DFT results

compound; symmetry; method; result
trigonal sodium hexafluoroplumbate; P-31m, no. 162; HSE; computed VBM–CBM gap 5.3 eV
trigonal Na₂IrB; P-3m1, no. 164; r²SCAN; "density 5.22 g/cm³; cohesion energy 3.60 eV atom⁻¹; density of states at the Fermi level 0.28 per eV per atom"
rhombohedral Ta₄Nb₂Hg₂C₃; R-3m, no. 166; r²SCAN; volume per atom 15 Å³ per atom
orthorhombic CaRh₂B₂; Fddd, no. 70; r²SCAN; ΔE_f -0.7 eV atom⁻¹